First-principles data

Formula; Symmetry; Case; Method; Result
zinc-blende GaAs; F-43m; -1% uniaxial strain along [111]; vdW-DF-cx; lowest ω_opt(Γ) (< 0 if imaginary) 263.2 1/cm
Al₆P₂As₃Sb; Cm; -; PBE+D3(BJ); hole effective mass (harmonic mean over directions) 0.292 m0
Zn₃Te₂S; Cmc2₁; -; PBEsol; V/N 24.7 Å³/atom
HfSSe; P3m1; +4.5% shear strain between [1-100] and [11-20]; PBE+D3(BJ); "mean nearest-neighbour (NN) spacing 2.567 Å; shortest Se nearest-neighbour distance 2.650 Å; first-shell Se bond distance (max.) 2.692 Å"